HfO₂/CaTc interface
functional: r²SCAN with HSE06 band edges
remark: a learned potential made the glass; doubtful
Schottky barrier to the valence band: 4.63 eV

RbAu(110)/InGaSb₂(100) [zincblende (110)] heterojunction
functional: r²SCAN+rVV10 with HSE06 band edges
valence band step from InGaSb₂ to RbAu: -0.363 eV
conduction band step from InGaSb₂ to RbAu: -0.295 eV

Tl(0001) on MgTiO3(10−14) (ilmenite structure)
functional: r²SCAN+rVV10
remark: this method failed a lab check: a work of adhesion's change between two substrates
interfacial work of separation: 0.470 J m-2
Wad (capped at 2γ_metal): 0.471 J m-2
equilibrium contact angle: 89.8 °

interface of Ga₀.₃₇₅Al₀.₆₂₅N with AlN (substrate: GaN(0001))
functional: HSE06 + spin-orbit coupling
conduction band step from Ga0.375Al0.625N to AlN: 0.618 eV
calculated band gap Eg of Ga0.375Al0.625N: 4.31 eV
calculated band gap Eg of AlN: 5.08 eV

YN(100)/MgO(100)
functional: r²SCAN+rVV10
interfacial work of separation: 0.519 J m-2
shortest interatomic distance across the interface: 2.54 angstrom
interface dipole Δ: 0.169 eV

SrTiSi2O7 (space group Cmcm)
functional: r2SCAN
smallest commensurate supercell area on Si(001) with at most 2% strain: 89 Å²
strain ε at the optimal simple lattice match with Si(001): 8.7 %

Fm-3m Rh2P(110) on P4mm PbTiO3(100), fit 2
functional: r²SCAN+rVV10
remark: this method failed a lab check: work of separation
interfacial work of separation: 1.24 J m-2

Na(100)/Cu₁₅Si₄(100)
functional: r²SCAN+rVV10
interfacial work of separation: 1.31 J m-2
shortest interatomic distance across the interface: 2.70 angstrom
contact potential difference (CPD): -2.03 eV